Calculated properties

hexagonal molybdenum phosphide (space group P6̄m2, No. 187), hydrogen interstitial defect, most stable site, H next to 3 Mo, H taken from H2 gas by PBEsol on rescaled r2SCAN geometries (remark: not checked against measurements) => solution energy E_sol excluding zero-point energy 0.39 eV, energy of solution corrected for zero-point vibrations using r2SCAN frequencies 0.46 eV
cubic zinc telluride (space group F4̄3m, No. 216), 30° Shockley partial, Burgers vector 1/6⟨112⟩, line along ⟨110⟩, glide plane (111), lowest core structure found, dipole array with cores 21 Å apart by HSE06 on r2SCAN geometries (remark: not checked against measurements) => total energy per unit length of dislocation line, E_core + E_el + E_SF, Te/Zn core average 0.272 eV/Å
amorphous In-Ga oxide (In:Ga = 2:1), O atom (neighbours Ga at 1.79 Å (which has 4 O), Ga at 1.80 Å (4 O); 2.17 Å from the defect) at an O vacancy holding one H (charge +1; as H on metal; the missing O was bonded to 2 In and 1 Ga; nearest metals In at 1.9 Å, In at 2.1 Å, Ga at 2.6 Å, Ga at 3.1 Å and Ga at 3.3 Å) by r²SCAN (remark: such values missed their lab check; a learned potential made the glass; the sign means little, as η is near 1) => C_Q (e²qQ/h) of ¹⁷O -4.70 MHz, η_Q 0.98
a single W adatom on bare wurtzite ZnO(10-10), unreacted with the surface by rev-vdW-DF2 (remark: the same calculation in r2SCAN+rVV10 missed its lab check; rests on an intact structure that is metastable against reacting with the surface) => adatom binding energy E_b, free-atom reference (positive = bound) 2.98 eV
gas-phase dissociative ionization e⁻ + WO2(NMe2) → WO2⁺ + NMe2 + 2 e⁻ by B2GP-PLYP-D3(BJ)//ωB97X-D3(BJ) (remark: not checked against measurements) => minimum energy thermochemically required for the reaction at 0 K 13.03 eV
gas-phase reaction HfCl4(OMe2) → HfCl4 + Me2O by r2SCAN-D4//PBE0-D3(BJ) (remark: not checked against measurements) => BDE at 298 K 65.6 kJ/mol
reaction Sn(NH₂)₂(g) → Sn(NH₂)(g) + NH₂(g) by PBE0-D3(BJ)//ωB97X-D3(BJ) (remark: not checked against measurements) => bond dissociation energy (BDE) at 0 K 3.12 eV
CF₄ adsorption complex on clean Ru(0001), coverage 0.99 per nm², intact by r2SCAN+rVV10 => substrate deformation energy E_def,sub 0.00 eV, adsorbate preparation energy 0.00 eV, adsorbate-surface interaction energy relative to the deformed fragments -0.24 eV, ΔE_c,nl on adsorption (nonlocal dispersion term) -0.20 eV, zero-point energy change upon adsorption (ΔZPE) 0.01 eV, top harmonic vibrational wavenumber of the adsorbate 1244 cm-1
net deposition reaction NbF₅ (g) + 13⁄4 SiH₄ (g) -> NbSi₂ (s) + 5⁄4 SiF₄ (g) + 13⁄2 H₂ (g) by rev-vdW-DF2 (remark: this method missed its lab check, putting depositions too far uphill) => reaction energy (electronic) -3.77 eV, Gibbs free energy change at 200 °C for gaseous reactants and products each at 1 bar -5.41 eV, Gibbs free energy change at 300 °C for gaseous reactants and products each at 1 bar -5.72 eV, Gibbs free energy change at 400 °C for gaseous reactants and products each at 1 bar -6.04 eV
the gas-phase protolysis SiCl(CH3)3 + HI → SiI(CH3)3 + HCl by transition-state theory with Eckart tunneling on r2SCAN-D4//ωB97X-D3(BJ) (remark: the same calculation in ωB97M-V missed its lab check on rates) => log10(k_∞/cm³ molecule⁻¹ s⁻¹) at 100 °C -32.9, log10(k_∞/cm³ molecule⁻¹ s⁻¹) at 200 °C -28.7, log10(k_∞/cm³ molecule⁻¹ s⁻¹) at 300 °C -25.9, log10(k_∞/cm³ molecule⁻¹ s⁻¹) at 400 °C -23.9
bare Rh(111), surface Rh atom (bonded to 9 Rh, and to Cl and Si of the adsorbate; 0.1 Å above the adsorbate-free surface's top heavy atom) beside reacted SiH2Cl2 (split into Cl2Si (on Rh) and 2 × H (on Rh)), coverage 1.01 per nm² by r2SCAN+rVV10 (remark: other products may be lower) => lower end of the Rh–Rh bond-length range 2.65 angstrom, d_max(Rh–Rh) 2.74 angstrom, r(Rh_surf–Cl_ads) 2.52 angstrom, r(Rh_surf–Si_ads) 2.74 angstrom
polar orthorhombic (Pca21) HfO2 with Mg on 3.12% of the cation sites and compensating vacancies on 1.56% of the O sites, (111) film at -2% biaxial strain, one quasi-random Hf31MgO63 cell, single domain, axis 1 the long one and 3 along the polarization as counted from fluorite by r2SCAN+rVV10 (remark: not checked against measurements) => effective piezoelectric coefficient d33,f of a clamped film along the film normal -2.55 pm/V
decomposition of surface-bound Ir(CF₃C(O)CC(CF₃)O) to adsorbed Ir and adsorbed CF₃C(O)CC(CF₃)O on iridium (111) by r2SCAN+rVV10//rev-vdW-DF2 (remark: this method puts whole depositions too far uphill) => Δ_rE for separately adsorbed species 0.48 eV
a-InGaZnO₄ cooled at a rate of 270 × 10¹² K/s, O atom (bonded to 3 In and 1 Zn at 2.10 to 2.28 Å), defect-free, quenched sample 2 by HSE06 on r2SCAN geometries (remark: such values missed their lab check; a learned potential made the glass) => C_Q (e²qQ/h) of ¹⁷O -3.57 MHz
gas-phase reaction WCp2H2 + NH3 → WCpH2(NH2) + CpH by ωB97M(2)//PBE0-D3(BJ) (remark: not checked against measurements) => ΔH_298K for the reaction 225.8 kJ/mol
isolated Ba⁰–Os⁰ atom pair, lowest electronic state found, positive if the Os end is positive by scalar-relativistic r2SCAN => net electric dipole at a pair distance of 0.9 Å 3.06 D, net electric dipole at a pair distance of 1 Å -0.72 D, net electric dipole at a pair distance of 1.1 Å -0.96 D, net electric dipole at a pair distance of 1.2 Å -0.78 D, net electric dipole at a pair distance of 1.3 Å -0.64 D, net electric dipole at a pair distance of 1.4 Å -0.65 D
one added water molecule (whole or as two hydroxyls) in amorphous In-Zn oxide (In:Zn = 2:1), at a site beside a void where it rests at charge 0 as two hydroxyls, with O bonded to In at 2.19 Å, In at 2.22 Å, In at 2.29 Å, and O bonded to In at 2.14 Å, In at 2.22 Å, In at 2.50 Å by r²SCAN (remark: a learned potential made the glass; not checked against measurements, and a related check on crystals missed; one site in one model) => energy of two hydroxyls relative to the intact molecule -0.32 eV
one hafnium atom on free-standing graphene with a six-atom hole (one ring) whose 6 rim atoms are replaced by oxygen by r2SCAN+rVV10 (remark: this method missed its lab check; a lower state that displaces an atom of the sheet isn't counted) => binding energy at the global-minimum site with respect to the free atom, positive if bound 5.56 eV, lowest-energy-site energy with respect to bulk hafnium 1.13 eV, most favorable site energy, adatom on the perfect sheet as reference -3.92 eV
C2H6 adsorbed on Al/Ni-terminated NiAl(110) by rev-vdW-DF2 (remark: this method missed its lab check) => adsorption energy ΔE_ads (exothermic negative) -0.19 eV, formation energy w.r.t. CH₄(g) + H₂(g) 0.52 eV
W_Ga with added H near the a-HfO₂/a-InGaZnO₄ interface, 2.8 Å into the amorphous InGaZnO4 from interface 1 by HSE06 (remark: one site in one model; includes a wider rearrangement of the stack; an unsure charge correction; not checked against measurements) => energy required to remove the H atom to a free atom, with the Fermi level at the VBM of amorphous InGaZnO₄ 6.22 eV, H binding energy with E_F at midgap of a-InGaZnO₄ (free-atom reference, positive = bound) 4.91 eV, binding energy E_b referenced to an isolated H atom, positive for a bound state, for the Fermi level at the conduction band minimum of amorphous InGaZnO₄ 3.59 eV
Al(CH₃CH(CH₂)CH₃)I(ad) dissociation to Al(CH₃CH(CH₂)CH₃)(ad) + I(ad) over Al₃Sc(111) (Al/Sc termination) by optB88-vdW//rev-vdW-DF2 (remark: this method puts whole depositions too far uphill) => Δ_rE for separately adsorbed species -0.06 eV
aqueous-phase silicon–nitrogen bond scission by HF with H₃O⁺ participation in silicon oxynitride modeled as the Si(NHSiH₃)(OSiH₃)(OH)-NHSiH₃ cluster, 3 further explicit waters, etchant at 1 mol/L, its parts already together, an alternative to the lowest path found, associative path by r2SCAN-D4/SMD//B3LYP-D4 (remark: this method missed its lab check; rough, as a constrained structure stands in for a saddle; ωB97M-V's Si-N barriers are far below those from measured etch rates) => largest free energy barrier at 25 °C measured from the reactants or any preceding minimum 32.1 kJ/mol
SiO₂(101) (α-cristobalite, single SiOH: 4.9 nm⁻²), intact adsorbed Ga(NMe2)3, coverage 0.61 per nm² by r2SCAN on r2SCAN+rVV10 geometries (remark: at best metastable, as a reacted form is lower) => E_vac(with adsorbate) − E_vac(without adsorbate) -0.69 eV
one gold atom on an unsupported, defect-free monolayer of 1H-MoSe₂ by RPBE on r2SCAN+rVV10 geometries (remark: the same calculation in r2SCAN+rVV10 missed its lab check) => binding energy at the global-minimum site with respect to the free atom, positive if bound 0.33 eV, energy of the transition state for crossing the sheet, with the free atom as zero 4.21 eV
wurtzite beryllia (space group P6₃mc, No. 186), magnesium interstitial defect, with the pure elements as reservoirs by r2SCAN with HSE06 band edges (remark: a lower state may be missing; not checked against measurements) => defect formation energy E^f for a mid-gap Fermi level 5.89 eV, defect charge state q (E_F at midgap) 2 e
GaN (space group P63mc) with 2.08% Si occupancy of the Ga sites (9.2×10²⁰ Si atoms per cm³), periodic array of neutral dopants, at the undoped r2SCAN lattice, no spin-orbit coupling by LAK on r2SCAN geometries (remark: not checked against measurements) => E_F relative to the CB edge (undoped host, equal number of excess electrons, jellium countercharge) 1.137 eV
otherwise H-covered Si(001)-2×1, with one Ge atom just under the site, reaction SiH2Cl2(g) → SiH2Cl* + Cl* (dissociative adsorption) at the two atoms of one dimer (bare Si and bare Si), 2.36 nm² cell by transition-state theory on r2SCAN+rVV10 (remark: this method missed its lab check on barriers) => log10 k_ads→TS (k in s⁻¹) at 800 °C 11.5, log10 k_ads→TS (k in s⁻¹) at 1000 °C 11.6
S in place of one Ni atom 0.7 Å below the Ni-terminated δ-Ni2Si(100) surface, axes b < a < c, S relaxes off the site by rev-vdW-DF2 (remark: this method missed its lab check on pure metals; the clean slab may be magnetic; run without spin, though it may be magnetic; metastable, as the impurity lies lower away from the site) => ΔE_subst with H₂S(g) → S + H₂(g) as the S source and ferromagnetic Ni(s) as the Ni sink -0.16 eV
amorphous Hf0.5Zr0.5O2 on amorphous SiO2, O atom (bonded to 3 Zr at 2.03 to 2.12 Å; 5.6 Å into the amorphous Hf0.5Zr0.5O2 from the interface) in a stack by HSE06 (remark: one small model of the interface) => net charge on O from ground-state IAO population analysis -0.76 e
clean Mo(110), surface Mo atom (bonded to 10 Mo, and to Al of the adsorbate; level with the adsorbate-free surface's top heavy atom; one of 2 alike) beside the adsorbed product of the step AlMe2* → AlMe* + Me* (earlier: AlMe3 monomer dissociates at its bond to Me), coverage 0.89 per nm² by RPBE ΔSCF on r2SCAN+rVV10 geometries (remark: its lab check passed, but had no case like this; the product may have lower forms) => Fermi-referenced Mo 3d5/2 XPS binding energy calibrated to a single measured peak 227.53 eV, Mo 3d5/2 binding energy shift relative to the substrate peak -0.36 eV
amorphous In-Zn oxide (In:Zn = 1:5), In atom (bonded to 5 O; 2.91 Å from the defect) at interstitial H (charge -1; as a hydroxyl; nearest metals Zn at 2.4 Å, Zn at 2.5 Å, In at 2.6 Å, Zn at 2.7 Å and In at 2.9 Å) by r²SCAN (remark: such values missed their lab check, which had only other elements; a learned potential made the glass; it may ionize in a larger cell; metals trap two of the electrons, and in HSE06 such forms are almost never as stable as charge +1) => ¹¹⁵In C_Q -165 MHz, η_Q 0.82
isolated slab with 2 metal-atom layers built from bulk ferroelectric Pca21 Hf₀.₅Zr₀.₅O₂ in the (111) orientation, polar axis c, Hf and Zr in alternate planes, with 4 H2O taken up on each face per 45 Å² cell by r2SCAN+rVV10 (remark: not checked against measurements) => ⟨M–O⟩ bond length of 3-coordinated O at the positive polar (P⁺) termination 2.11 angstrom, mean QTAIM charge of O with 3 nearest-neighbour cations at the polarisation's positive face -1.32 e, ⟨M–O⟩ bond length of 4-coordinated O at the positive polar (P⁺) termination 2.19 angstrom, mean QTAIM charge of O with 4 nearest-neighbour cations at the polarisation's positive face -1.35 e, average cation–OH bond length for 1-fold coordinated OH on the positive polar surface 2.12 angstrom, average QTAIM charge of OH with 1 cation neighbor at the surface with positive polarization charge -0.70 e